Computed values

[DFT (PBEsol)] (1 1 0) tetragonal HfMgZnZr surface [P4mm], 8.7 Å film: electronic density of states near the Fermi level (within about 0.2 eV) = 0.903 states/eV per atom
[hybrid DFT (HSE06)] rhombohedral InNi2O6Ta [R3], point defect Se_O (site 1 of 2), 1 in 24: length of lattice vector a = 5.275 Å, lattice constant c = 14.31 Å, average distance from the dopant site to its 4 nearest neighbors = 2.377 Å, relative change in volume per atom = 3.873 %
[DFT (PBEsol)] (0 0 1) tetragonal IrRh2 surface [I4_1/amd], 22.8 Å film: E_surf = 3.20 J m-2
[DFT (PBEsol)] fergusonite GdNbO4, vanadium-on-niobium substitution, 1 in 4: length of lattice vector a = 7.303 Å, lattice parameter b = 11.09 Å, lattice constant c = 5.167 Å, average distance from the dopant site to its 4 nearest neighbors = 1.733 Å, relative change in volume per atom = 0.024 %
[DFT (r2SCAN)] tetragonal Ca2Mg5Y [I4/mmm]: length of lattice vector a = 5.378 Å, lattice constant c = 15.41 Å
[HSE12s] SrYCr2O8 [I-4m2]: largest atomic spin magnetic moment = 0.851 Bohr magnetons
[DFT (LDA)] tetragonal In5Ti2Zr [I4/mmm], neutral point defect v_Ti, 32-atom cell: electronic density of states near the Fermi level (within about 0.4 eV) = 0.600 states/eV per atom
[DFT (r2SCAN)] cubic CuGaRhTa [F-43m], neutral point defect v_Ga, 32-atom cell, from the pure elements: formation energy = 2.11 eV
[DFT (r2SCAN)] cubic TiV2 [Fd-3m]: length of lattice vector a = 7.093 Å
[DFT (r2SCAN)] monoclinic Ge2NiY2 [C2/m]: electronic density of states near the Fermi level (within about 0.4 eV) = 0.605 states/eV per atom
[r2SCAN+SOC] rhombohedral AgCu6 [R-3], point defect Pt_Ag, 1 in 4 (remark: doubtful: it includes the strain energy of another functional's geometry): substitution energy E_sub = -0.96 eV
[DFT (PBEsol)] triclinic Cd5S2Se2Te [P1], neutral point defect v_Cd (next to 3 S and 1 Se), 30-atom cell, from the pure elements (remark: doubtful): formation energy = 3.37 eV